Task: estimate the r²SCAN result for an O atom (neighbours Zn at 1.88 Å (which has 3 O), Zn at 1.94 Å (4 O), In at 2.12 Å (4 O); 2.99 Å from the defect) at an O vacancy (charge +1; the missing O was bonded to 3 In; nearest metals In at 2.2 Å, In at 2.3 Å, In at 3.0 Å, Zn at 3.2 Å and In at 3.7 Å) in a-InGaZnO₄ at a low density of 4.75 g/cm³ (remark: not checked against measurements; a learned potential made the glass; this form is never the stable one in HSE06).
Answer: oxygen-17 isotropic hyperfine coupling (HFC) -75.7 MHz, ¹⁷O HFC tensor principal value of least magnitude -68.7 MHz, intermediate-magnitude principal value of the ¹⁷O hyperfine tensor -68.8 MHz and ¹⁷O HFC tensor principal value of greatest magnitude -89.6 MHz

Q: What does LAK on r²SCAN geometries give for an In atom (bonded to 6 O at 2.09 to 2.27 Å) in In₂O₃ in the amorphous phase (sample 4, generated by quenching, no defect introduced) (remark: such values missed their lab check, which had only other elements; a learned potential made the glass)?
A: The QCC C_Q for In-115 is 175 MHz.

Q: What does r²SCAN+rVV10 give for hydroxylated α-Al₂O₃(0001) at 15.3 bridging OH per 100 Å² after adsorbing 5.8 HF per 100 Å² (surface area of 1.37 nm² per cell) (remark: a rebuilt layer, which a real surface needn't reach; from a provisional projection)?
A: The initial mean ICOHP of intact Al–O backbonds, surface Al later bonded to 1 added F is -4.78 eV and the ICOHP_avg,after of retained Al–O back bonds for surface Al coordinated by 1 added F is -4.88 eV.

Q: What does PBEsol ΔSCF on r²SCAN+rVV10 geometries give for a surface Co atom (bonded to 9 Co, and to Si and Cl of the adsorbate; 0.2 Å above the adsorbate-free surface's top heavy atom; one of 3 alike) beside reacted Si2Cl6 (split into Cl3Si2 (on Co) and 3 × Cl (on Co)) on bare Co(0001) surface (at a coverage of 1.19/nm²) (remark: its lab check passed, but had no case like this; other products may be lower; about the mean of a spin-split line)?
A: The Co 2p3/2 core-level shift with respect to the substrate line is -0.19 eV.

Q: What does harmonic transition-state theory on rev-vdW-DF2 give for the reaction Mo(N(CH3)2)4* → Mo(N(CH3)2)3* + N(CH3)2* on Mo(110) precovered with 11.4 O per nm² (in-plane cell area 1.75 nm²) (remark: this method missed its lab check on clean surfaces' barriers; includes a transfer of charge that depends on the cell, and is probably overstated; an adsorbed state may be short-lived; it may split as it lands; the layer has a lower arrangement that the search missed; the saddle has no imaginary mode on a rigid slab; the layer rearranges into a higher form than its reference, and a lower one may exist; getting through the layer probably has a higher barrier; may be too fast, as any rise to the separated fragments isn't counted)?
A: The log10 of the forward rate coefficient in s⁻¹ at 200 °C is 4.1, the log10 of the forward rate coefficient in s⁻¹ at 300 °C is 4.7 and the log10 of the forward rate coefficient in s⁻¹ at 400 °C is 5.1.

Q: What does HSE06+D3(BJ)//r²SCAN+rVV10 give for a cluster of 2 Ti atoms on the 2×1-reconstructed Si(100) surface with one H adsorbed on each dimer atom (best structure found, including reacted configurations) (remark: the same calculation in r2SCAN+rVV10 missed its lab check; it reacts with the surface, and a lower structure may well be missing)?
A: The binding energy per atom relative to free atoms (positive = bound) is 3.59 eV.

Q: What does HSE give for an O vacancy in cubic yttrium sesquioxide [Ia3̄] (charge -1, spin 1/2, about C1 symmetry, nucleus: O with 4 Y at 2.24 to 2.30 Å, 4.32 Å from the atom with the most spin)?
A: The oxygen-17 hyperfine interaction tensor eigenvalue closest to zero is -7.69 MHz, the intermediate-magnitude principal value of the ¹⁷O hyperfine tensor is -7.95 MHz, the oxygen-17 hyperfine interaction tensor eigenvalue farthest from zero is -13.2 MHz and the core contribution to the ¹⁷O Fermi contact term is 1.12 MHz.

Q: What does r²SCAN+rVV10 give for an isolated slab with 5 metal-atom layers built from bulk P42/nmc ZrO₂ in the (112) orientation (symmetry-restricted bare slab, Miller indices for a 3.6 × 3.6 × 5.2 Å cell) (remark: not checked against measurements; keeps its phase only while its symmetry is held)?
A: The cation Bader charge averaged over cation layer 1 on both sides (layer 1 = outermost) is 2.59 e, the cation Bader charge averaged over cation layer 2 on both sides (layer 1 = outermost) is 2.68 e and the cation Bader charge averaged over cation layer 3 on both sides (layer 1 = outermost) is 2.70 e.